Computed values

crystal  space group  method  remark  result
HgCdTe2  P3m1  r²SCAN + SOC  The undoped crystal's own electrons and holes change the coefficient by 10 μV/K or more up to 10¹⁹ per cm³ at 300 K, up to 10¹⁹ at 600 K and up to 10²⁰ at 900 K, and the second set's often at heavier doping and lower temperature too. Those values, of which some even have their sign reversed, hang on the gap, and on giving electrons and holes the same relaxation time. r2SCAN usually makes a gap too narrow. HSE06 gives these bands a gap of 0.34 eV  undoped Seebeck coefficient with scattering by density of states (300 K) -71 μV/K; undoped Seebeck coefficient with scattering by density of states (600 K) -45 μV/K; undoped Seebeck coefficient with scattering by density of states (900 K) -39 μV/K
stannite-type ZnCu2SiS4  -  r²SCAN + SOC  -  undoped Seebeck coefficient with scattering by density of states (900 K) -898 μV/K
PtMgO3  No. 161  r²SCAN + SOC  The undoped crystal's own electrons and holes change the coefficient by 10 μV/K or more up to 10¹⁸ per cm³ at 900 K, and the second set's often at heavier doping and lower temperature too. Those values hang on the gap, and on giving electrons and holes the same relaxation time. r2SCAN usually makes a gap too narrow. HSE06 gives these bands a gap of 2.71 eV  undoped Seebeck coefficient with scattering by density of states (900 K) -452 μV/K
half-Heusler SnAuTm  -  r²SCAN + SOC  The undoped crystal's own electrons and holes change the coefficient by 10 μV/K or more up to 10²⁰ per cm³ at 300 K, up to 10²⁰ at 600 K and up to 10²⁰ at 900 K, and the second set's often at heavier doping and lower temperature too. Those values, of which some even have their sign reversed, hang on the overlap, and on giving electrons and holes the same relaxation time. r2SCAN can close a real gap. In the DFT code and without spin-orbit coupling, HSE06 gives these bands a gap of 0.19 eV  undoped Seebeck coefficient with scattering by density of states (300 K) 40 μV/K; undoped Seebeck coefficient with scattering by density of states (600 K) 30 μV/K; undoped Seebeck coefficient with scattering by density of states (900 K) 21 μV/K
GaAlSb2  I-42d  r²SCAN + SOC  The undoped crystal's own electrons and holes change the coefficient by 10 μV/K or more up to 10¹⁸ per cm³ at 900 K, and the second set's often at heavier doping and lower temperature too. Those values hang on the gap, and on giving electrons and holes the same relaxation time. r2SCAN usually makes a gap too narrow. HSE06 gives these bands a gap of 1.23 eV  undoped Seebeck coefficient with scattering by density of states (600 K) 74 μV/K; undoped Seebeck coefficient with scattering by density of states (900 K) 116 μV/K
InBi3S6  No. 160  HSE06 + SOC  -  undoped Seebeck coefficient with scattering by density of states (600 K) -631 μV/K; undoped Seebeck coefficient with scattering by density of states (900 K) -465 μV/K
wurtzite AlSb  No. 186  r²SCAN + SOC  The undoped crystal's own electrons and holes change the coefficient by 10 μV/K or more up to 10¹⁸ per cm³ at 900 K, and the second set's often at heavier doping and lower temperature too. Those values hang on the gap, and on giving electrons and holes the same relaxation time. r2SCAN usually makes a gap too narrow. HSE06 gives these bands a gap of 1.42 eV  undoped Seebeck coefficient with scattering by density of states (900 K) 474 μV/K
PdHfSi  No. 62  HSE06 + SOC  -  undoped Seebeck coefficient with scattering by density of states (300 K) -12 μV/K; undoped Seebeck coefficient with scattering by density of states (600 K) -27 μV/K; undoped Seebeck coefficient with scattering by density of states (900 K) -32 μV/K
Cu2O  No. 11  r²SCAN + SOC  The undoped crystal's own electrons and holes change the coefficient by 10 μV/K or more up to 10²⁰ per cm³ at 300 K, up to 10²⁰ at 600 K and up to 10²¹ at 900 K, and the second set's often at heavier doping and lower temperature too. Those values, of which some even have their sign reversed, hang on the overlap, and on giving electrons and holes the same relaxation time. r2SCAN can close a real gap. HSE06 gives these bands a gap of 0.35 eV  undoped Seebeck coefficient with scattering by density of states (300 K) -77 μV/K; undoped Seebeck coefficient with scattering by density of states (600 K) -83 μV/K; undoped Seebeck coefficient with scattering by density of states (900 K) -68 μV/K
β-ZrSi  -  r²SCAN + SOC  The undoped crystal's own electrons and holes change the coefficient by 10 μV/K or more up to 10²¹ per cm³ at 300 K, up to 10²¹ at 600 K and up to 10²¹ at 900 K, and the second set's often at heavier doping and lower temperature too. Those values, of which some even have their sign reversed, hang on the overlap, and on giving electrons and holes the same relaxation time. HSE06 gives these bands no gap  undoped Seebeck coefficient with scattering by density of states (300 K) -4 μV/K; undoped Seebeck coefficient with scattering by density of states (600 K) -9 μV/K; undoped Seebeck coefficient with scattering by density of states (900 K) -13 μV/K
MgCu2SiSe2S2  No. 5  r²SCAN + SOC  -  undoped Seebeck coefficient with scattering by density of states (900 K) -907 μV/K
BaAg2GeSeS3  Cm  r²SCAN + SOC  The undoped crystal's own electrons and holes change the coefficient by 10 μV/K or more up to 10¹⁸ per cm³ at 900 K, and the second set's often at heavier doping and lower temperature too. Those values hang on the gap, and on giving electrons and holes the same relaxation time. r2SCAN usually makes a gap too narrow. HSE06 gives these bands a gap of 1.44 eV  undoped Seebeck coefficient with scattering by density of states (600 K) -637 μV/K; undoped Seebeck coefficient with scattering by density of states (900 K) -445 μV/K
Ba3SrN2F2  Cm  r²SCAN + SOC  The undoped crystal's own electrons and holes change the coefficient by 10 μV/K or more up to 10¹⁸ per cm³ at 900 K, and the second set's often at heavier doping and lower temperature too. Those values hang on the gap, and on giving electrons and holes the same relaxation time. r2SCAN usually makes a gap too narrow. HSE06 gives these bands a gap of 2.14 eV; The holes are so heavy that they may hop rather than move in bands, which the calculation assumes  undoped Seebeck coefficient with scattering by density of states (900 K) -812 μV/K
Hg4Pt  No. 229  HSE06 + SOC  -  undoped Seebeck coefficient with scattering by density of states (300 K) 2 μV/K; undoped Seebeck coefficient with scattering by density of states (600 K) 1 μV/K; undoped Seebeck coefficient with scattering by density of states (900 K) -6 μV/K
CuK5Sb2  No. 166  HSE06 + SOC  -  undoped Seebeck coefficient with scattering by density of states (900 K) -750 μV/K
half-Heusler ZnLiAs  -  HSE06 + SOC  -  undoped Seebeck coefficient with scattering by density of states (900 K) -467 μV/K
CaGeSe2  No. 6  HSE06 + SOC  -  undoped Seebeck coefficient with scattering by density of states (600 K) -55 μV/K; undoped Seebeck coefficient with scattering by density of states (900 K) -165 μV/K
WSeS  No. 187  r²SCAN + SOC  The undoped crystal's own electrons and holes change the coefficient by 10 μV/K or more up to 10¹⁸ per cm³ at 600 K and up to 10¹⁹ at 900 K, and the second set's often at heavier doping and lower temperature too. Those values hang on the gap, and on giving electrons and holes the same relaxation time. r2SCAN usually makes a gap too narrow. HSE06 gives these bands a gap of 0.98 eV  undoped Seebeck coefficient with scattering by density of states (600 K) -162 μV/K; undoped Seebeck coefficient with scattering by density of states (900 K) -143 μV/K
ZnCuAgSiTe4  No. 82  r²SCAN + SOC  The undoped crystal's own electrons and holes change the coefficient by 10 μV/K or more up to 10¹⁹ per cm³ at 600 K and up to 10¹⁹ at 900 K, and the second set's often at heavier doping and lower temperature too. Those values, of which some even have their sign reversed, hang on the gap, and on giving electrons and holes the same relaxation time. r2SCAN usually makes a gap too narrow. HSE06 gives these bands a gap of 0.79 eV  undoped Seebeck coefficient with scattering by density of states (300 K) -332 μV/K; undoped Seebeck coefficient with scattering by density of states (600 K) -191 μV/K; undoped Seebeck coefficient with scattering by density of states (900 K) -149 μV/K
verbeekite (PdSe2)  -  r²SCAN + SOC  The undoped crystal's own electrons and holes change the coefficient by 10 μV/K or more up to 10¹⁹ per cm³ at 300 K, up to 10²⁰ at 600 K and up to 10²¹ at 900 K, and the second set's often at heavier doping and lower temperature too. Those values, of which some even have their sign reversed, hang on the gap, and on giving electrons and holes the same relaxation time. r2SCAN usually makes a gap too narrow. HSE06 gives these bands a gap of 0.71 eV  undoped Seebeck coefficient with scattering by density of states (300 K) -240 μV/K; undoped Seebeck coefficient with scattering by density of states (600 K) -175 μV/K; undoped Seebeck coefficient with scattering by density of states (900 K) -137 μV/K
CdCu2SiS4  No. 31  r²SCAN + SOC  -  undoped Seebeck coefficient with scattering by density of states (900 K) -792 μV/K
MgB7  No. 74  r²SCAN + SOC  -  undoped Seebeck coefficient with scattering by density of states (900 K) -614 μV/K
Ba3BO3As  No. 194  r²SCAN + SOC  -  undoped Seebeck coefficient with scattering by density of states (900 K) 342 μV/K
GeSeS  No. 25  r²SCAN + SOC  The undoped crystal's own electrons and holes change the coefficient by 10 μV/K or more up to 10¹⁸ per cm³ at 300 K, up to 10¹⁹ at 600 K and up to 10²⁰ at 900 K, and the second set's often at heavier doping and lower temperature too. Those values, of which some even have their sign reversed, hang on the gap, and on giving electrons and holes the same relaxation time. r2SCAN usually makes a gap too narrow. HSE06 gives these bands a gap of 0.92 eV  undoped Seebeck coefficient with scattering by density of states (300 K) -510 μV/K; undoped Seebeck coefficient with scattering by density of states (600 K) -259 μV/K; undoped Seebeck coefficient with scattering by density of states (900 K) -176 μV/K